[PBE] CuIn5O8 (F-43m, No. 216), +1.5% uniaxial strain parallel to [001]: density of states N(E) averaged over approximately EF ± 0.4 eV = 0.231 states/eV per atom, strain energy = 0.840 meV per atom, uniaxial stress (+ tensile, − compressive) = 1.416 GPa
[PBE0@PBE] Mg4Al6O12S (I-43m): calculated bandgap = 6.03 eV
[PBEsol] Al2TeSe, sheet, +1% biaxial strain in its plane: E_vac − E_CBM = 3.80 eV
[PBE] Mn2BiCl (P3m1), at 6 GPa: net magnetic moment μ = 0.00 μB/atom